Computed values

The band of the antisymmetric deformation of CH3 bonded to Si (2 modes per cell) at the reacting site after the step SiH3CH3(g) → SiH2CH3* + H* (at the two atoms of one dimer (bare Ge and bare Ge)) on clean Ge(001)-2×1 (2.6 nm² cell) was studied in rev-vdW-DF2 (remark: not checked against measurements; the product may have lower forms), where its infrared intensity (per cell, field normal to the surface) equals 4.0 km/mol. the reaction Ni(dmap)* → Ni* + dmap* on Ni/Si-terminated NiSi(010) (axes b < a < c) (dmap: 1-dimethylamino-2-propoxide) was studied in RPBE//rev-vdW-DF2, where its activation barrier from the adsorbed reactant equals 0.67 eV. the SiBr2CH3* → SiBrCH3* + Br* elementary reaction on Si-terminated ZrSi2 ((021) facet, axes c < a < b) was studied in rev-vdW-DF2 (remark: the saddle has no imaginary mode on a rigid slab; further bonds break past the saddle), where its Si-Br distance in the transition state (breaking bond) equals 2.64 Å, its net Bader charge on the adsorbate in the transition state equals -0.61 e and its zero-point correction to the forward barrier equals -0.03 eV. One impact of a neutral 15 eV Ar atom on bare MgO(100) (incident along the normal, aimed at a point 0.1 Å from the middle of the widest gap between the top atoms, on a line that passes 1.40 Å from O at the top and 1.45 Å from Mg at the top, slab at 0 K, depths below the host's highest atom, negative above it) was studied in r2SCAN molecular dynamics (remark: the total energy wasn't well conserved; one trajectory, not a mean), where its gain in potential energy (at 1.3 fs) equals -0.05 eV, its gain in potential energy (at 8.9 fs) equals -0.04 eV, its gain in potential energy (at 16.6 fs) equals 0.21 eV, its gain in potential energy (at 24.4 fs) equals 1.81 eV, its gain in potential energy (at 33.3 fs) equals 7.05 eV and its gain in potential energy (at 35.6 fs) equals 8.15 eV. Within r2SCAN ΔSCF, Ca on Hf's site next to F on O's site in monoclinic HfO2 (space group P21/c) (charge -1, on the O site with 3 Hf at 2.04 to 2.14 Å, atom: Hf with 6 O at 2.03 to 2.22 Å and 1 F at 2.09 Å, 2.1 Å from the defect) (remark: such values missed their lab check, which had only other elements; the frozen core may make Hf's shifts 10 to 20% too large) is found to have a core-level Hf 4f binding-energy shift (relative to the perfect crystal) of 0.12 eV, an initial-state part of the Hf 4f shift (relative to the perfect crystal) of 0.08 eV and a final-state (screening) part of the Hf 4f shift (relative to the perfect crystal) of 0.04 eV. Al on C's site next to Be on C's site in C (space group Fd-3m) (charge -1, atom: C with 3 C at 1.51 to 1.52 Å and 1 Al at 1.86 Å, 1.9 Å from the defect) was studied in HSE06 ΔSCF on r2SCAN geometries (remark: such values missed their lab check; one k-point can split like atoms by about 0.3 eV), where its core-level C 1s binding-energy shift (relative to the perfect crystal) equals -3.18 eV. A Ce_Zn center in rhombohedral IGZO (space group R3m) (ordered structure, +2 charge state) was studied in GGA-PBEsol (remark: its small supercell probably lowers the symmetry), where its distance from Ce to O (the nearest O) equals 2.10 Å, its stretching force constant between Ce and O (the nearest O) equals 10.2 eV/Å², its distance from Ce to O (the 2nd nearest O) equals 2.13 Å, its stretching force constant between Ce and O (the 2nd nearest O) equals 10.0 eV/Å², its distance from Ce to O (the 3rd to 4th nearest O) equals 2.14 Å and its stretching force constant between Ce and O (the 3rd to 4th nearest O) equals 9.4 eV/Å². substitutionally H-doped MgZnO2 (Pmc21, 3.12% of O sites, 1.3×10²¹ cm⁻³) (ordered alloy, periodic array of neutral dopants, site beside 2 Mg and 2 Zn, at the undoped r2SCAN lattice, site symmetry m, no spin-orbit coupling) was studied in TASK on r2SCAN geometries (remark: not checked against measurements; another form is close in energy, and other methods may prefer it; the Fermi level is uncertain), where its Fermi level above the conduction band edge equals 0.665 eV. Within r²SCAN, an O atom (bonded to 2 In and 2 Zn at 1.98 to 2.19 Å) in indium zinc oxide (amorphous, 2 In per 1 Zn) (pristine, quenched model 8) (remark: such values missed their lab check; a learned potential made the glass) is found to have a quadrupole coupling C_Q of ¹⁷O of -2.30 MHz and a field-gradient asymmetry η of 0.38. The band of the umbrella of CH3 bonded to Si (3 modes per cell) at the reacting site after the step SiMe3(NMe2) → SiMe3* + NMe2* on bare hexagonal La2O3(0001) (1.2 nm² cell) was studied in rev-vdW-DF2 (remark: not checked against measurements; the product may have lower forms), where its infrared intensity (per cell, field normal to the surface) equals 12 km/mol. An In atom (bonded to 6 O; 3.71 Å from the defect) at interstitial H (charge -1; as H on metal; nearest metals In at 1.8 Å, In at 1.9 Å, Ga at 2.9 Å, Ga at 3.0 Å and Ga at 3.1 Å) in amorphous In-Ga-Zn oxide (In:Ga:Zn = 3:2:1) was studied in LAK on r2SCAN geometries (remark: such values missed their lab check, which had only other elements; a learned potential made the glass; usually not the lowest form at this charge; includes a lasting rearrangement of the glass), where its quadrupole coupling C_Q of ¹¹⁵In equals -229 MHz. Within RPBE//r2SCAN+rVV10, the reaction H(g) → H(surface) on originally adsorbate-free β-Si3N4(10-10) following uptake of 6.0 H atoms nm⁻² (periodic surface cell, 1.32 nm² in area) (remark: not checked against measurements; a rebuilt layer, which a real surface needn't reach) is found to have a mean reaction energy (from zero up to this coverage) of -3.74 eV. A Zr_i center in monoclinic zirconium(IV) oxide (space group P2_1/c) (overall spin moment 0 μB when the defect charge is +4, 1 μB when it is +3) was studied in DD-r2SCAN (remark: an unsure charge correction; such barriers missed their lab check, and real ones can be far lower), where its Marcus capture barrier (electron capture at charge +4) equals 0.98 eV. The band of the bend of CH bonded to two C (mixed with the C-C stretch of CH bonded to two C; the 4th highest in wavenumber of 6 such; one mode per cell) at the reacting site after the step RuCp2 → Ru(C5H5)* + C5H5* on pristine Al(111) slab (computational cell 1.1 nm² in area) was studied in GGA-PBEsol (remark: not checked against measurements; the product may have lower forms), where its infrared intensity (per cell, field normal to the surface) equals 0.0 km/mol. Within harmonic transition-state theory on r2SCAN+rVV10//rev-vdW-DF2, CH3OH* decomposition to CH3O* and H* on the (111) face of rhodium carrying 1.3 acetylacetonate groups per square nanometer (1.57 nm² cell, acac: acetylacetonate) (remark: the same calculation in rev-vdW-DF2 missed its lab check on clean surfaces' barriers; any barrier to entering the layer is left out; the slab's lower magnetic state isn't used) is found to have a log10 of the reaction probability per collision from the gas (300 °C, if the layer doesn't block it) of -2.0. cubic platinum dialuminide (space group Fm-3m) (CaF2 prototype, tensile axis ∥ [111], constant hydrostatic P = 8 GPa, other σij relaxed, σ = ε = 0 under pressure alone) was studied in r²SCAN (remark: past the first instability in r2SCAN), where its lowest phonon frequency (over a small supercell's wavevectors without the translations, negative if imaginary, at 10% tensile strain) equals 0.74 THz, its lowest phonon frequency (over a small supercell's wavevectors without the translations, negative if imaginary, at 12.5% tensile strain) equals -0.73 THz, its lowest phonon frequency (over a small supercell's wavevectors without the translations, negative if imaginary, at 18.8% tensile strain) equals -1.85 THz and its lowest phonon frequency (over a small supercell's wavevectors without the translations, negative if imaginary, at 30% tensile strain) equals -3.84 THz.